DFT results

Ti4TaCo3 [P4/mmm]; BLYP; DOS within ~0.2 eV of E_F 1.046 states/eV per atom